Computed values

We ran r2SCAN on HSE06 geometries on the V_B-Si_B complex in BN (space group F-43m) (charge 0, spin 1, about Cs symmetry, nucleus: B with 4 N at 1.52 to 1.58 Å, 1.52 Å from the atom with the most spin) and found that its boron-11 quadrupole coupling constant (QCC) is 0.38 MHz and its local spin population from Voronoi analysis is -0.009 electrons.